DFT results

Calculations on Mn$_2$Se$_4$Zn (Fd$\bar{3}$m, no. 227) with r2SCAN, harmonic yield a lowest optical phonon at Γ (negative if imaginary) by r2SCAN of 72 cm⁻¹, a highest phonon at Γ without the LO shift by r2SCAN of 258 cm⁻¹, a lowest phonon among the waves that double the cell (negative if imaginary) by r2SCAN of 44 cm⁻¹, a most imaginary phonon (negative, or 0 if there is none) by r2SCAN of 0 cm⁻¹, a top of the phonon spectrum by r2SCAN of 258 cm⁻¹ and a mean phonon frequency by r2SCAN of 147 cm⁻¹.